Computed values

According to Stillinger-Weber (force field), Cd5ZnS4Te2 (space group No. 156) has a B_0 of 62 GPa.

At the PET-OMat-S (machine-learned potential) level, LaZn3Al (space group No. 107) shows a B_0 of 67 GPa.